DFT results

We ran RPBE on the neutral point defect V_{Sc} in Sc2InN3 [No. 164] (24-atom host supercell) (remark: doubtful: the moment doesn't fit the electron count, so bands are partly filled on this k-mesh) and found that its total spin moment per cell is 1.461 μ_B and its largest atomic spin magnetic moment is 0.249 μ_B.
We ran GGA-PBE on the neutral point defect V_{As} (next to 4 Al) in In3Al2P3As2 [No. 8] (30-atom host supercell) (remark: doubtful) and found that its total spin moment per cell is 0.247 μ_B and its largest atomic spin magnetic moment is 0.016 μ_B.
When a neutral Zn-on-P antisite in LiZnPS4 [I-4] (35-atom cell) is calculated with LDA (remark: doubtful: the moment doesn't fit the electron count, so bands are partly filled on this k-mesh), the total spin moment per cell is 2.587 μ_B and the largest atomic spin magnetic moment is 0.403 μ_B.
We ran HSEsol on the point defect Ga_{Hf} (site 1 of 2) in HfSeS [No. 156] (substituted fraction x = 1/8) (remark: doubtful) and found that its total spin moment per cell is 0.000 μ_B and its largest atomic spin magnetic moment is 0.000 μ_B.
We ran GGA-PBE on the neutral point defect V_{N} (site 3 of 6) in GaAl2N3 [No. 8] (36-atom host supercell) (remark: doubtful: the moment doesn't fit the electron count, so bands are partly filled on this k-mesh) and found that its total spin moment per cell is 0.777 μ_B and its largest atomic spin magnetic moment is 0.127 μ_B.
We ran LDA on the point defect P_{Ge} in SiGe [No. 156] (substituted fraction x = 1/18) (remark: doubtful) and found that its total spin moment per cell is 0.004 μ_B and its largest atomic spin magnetic moment is 0.000 μ_B.
When the point defect Co_{Pt} (next to 1 Al, 3 P and 4 Ti) in Ti2Pt2AlP [No. 160] (substituted fraction x = 1/8) is calculated with r²SCAN (remark: doubtful: the moment doesn't fit the electron count, so bands are partly filled on this k-mesh), the total spin moment per cell is 0.852 μ_B and the largest atomic spin magnetic moment is 0.132 μ_B.
When the point defect Bi_{Mo} (next to 6 Se) in Mo2Se3Te [No. 156] (substituted fraction x = 1/8) is calculated with HSE06 (remark: doubtful), the total spin moment per cell is 1 μ_B and the largest atomic spin magnetic moment is 0.327 μ_B.
When the neutral point defect V_{Be} in beryllium selenide [No. 186] (biaxial ε∥ = -3% on (0001), 36 atoms/cell) is calculated with GGA-PBEsol (remark: doubtful), the total spin moment per cell is 0.160 μ_B and the largest atomic spin magnetic moment is 0.022 μ_B.
We ran GGA-PBEsol on the point defect In_{Pb} in tetragonal lead titanate [No. 99] (16.7% In-doped) and found that its total spin moment per cell is 0.999 μ_B and its largest atomic spin magnetic moment is 0.394 μ_B.
We ran GGA-PBE on the neutral point defect V_{Sb} in Ga4SbAs3 [No. 215] (32-atom host supercell) (remark: doubtful) and found that its total spin moment per cell is 0.321 μ_B and its largest atomic spin magnetic moment is 0.021 μ_B.
When the neutral point defect V_{Li} in orthorhombic Li2NiO2 (45-atom host supercell) is calculated with GGA-PBEsol, the total spin moment per cell is 1 μ_B and the largest atomic spin magnetic moment is 0.094 μ_B.